DFT results

- Hf1 Mo1 S3 Te1 (P3m1, #156), at 3 GPa: HSE12s calculated band gap 0.00 eV
- Au1 Pd2 Sn1 (P3m1, #156): DFT-HSE06 calculated band gap 0.00 eV